Y2NiZn3 in Pmm2 by r2SCAN meta-GGA => energy width ΔE of the hyperbolic window 0.00 eV, avg. Im ε_inter for λ from 800 to 2500 nm 43
hcp Gd in P63/mmc by r2SCAN meta-GGA => energy width ΔE of the hyperbolic window 0.00 eV, avg. Im ε_inter for λ from 800 to 2500 nm 29
CaY3Pt4 in I4/mmm, no. 139 by r2SCAN meta-GGA => energy width ΔE of the hyperbolic window 0.00 eV, avg. Im ε_inter for λ from 800 to 2500 nm 7.5
Sr2Mg3Ag2 in C2/m by r2SCAN meta-GGA => energy width ΔE of the hyperbolic window 0.00 eV, avg. Im ε_inter for λ from 800 to 2500 nm 38
Sc5Pd6Ga in Immm, no. 71 by r2SCAN meta-GGA => energy width ΔE of the hyperbolic window 0.00 eV, avg. Im ε_inter for λ from 800 to 2500 nm 34
K3Cu2PdBr9 in P-3m1, no. 164 by r2SCAN+U+rVV10 => energy width ΔE of the hyperbolic window 0.00 eV, avg. Im ε_inter for λ from 800 to 2500 nm 14
Ca5AuGa2 in I4/mcm by r2SCAN meta-GGA => energy width ΔE of the hyperbolic window 0.00 eV, avg. Im ε_inter for λ from 800 to 2500 nm 32
Ca2YSe3 in Immm by r2SCAN+rVV10 => energy width ΔE of the hyperbolic window 0.00 eV, avg. Im ε_inter for λ from 800 to 2500 nm 1.1
La2Pt8Sb in Amm2, no. 38 by r2SCAN meta-GGA => energy width ΔE of the hyperbolic window 0.00 eV, avg. Im ε_inter for λ from 800 to 2500 nm 45
MgHfP2 in R-3m, no. 166 by r2SCAN meta-GGA => energy width ΔE of the hyperbolic window 0.00 eV, avg. Im ε_inter for λ from 800 to 2500 nm 2.8
V2CoPt in P4/mmm, no. 123 by r2SCAN meta-GGA => energy width ΔE of the hyperbolic window 0.00 eV, avg. Im ε_inter for λ from 800 to 2500 nm 41
Ti3Ni2Zn3 in P-62m, no. 189 by r2SCAN meta-GGA => energy width ΔE of the hyperbolic window 0.00 eV, avg. Im ε_inter for λ from 800 to 2500 nm 39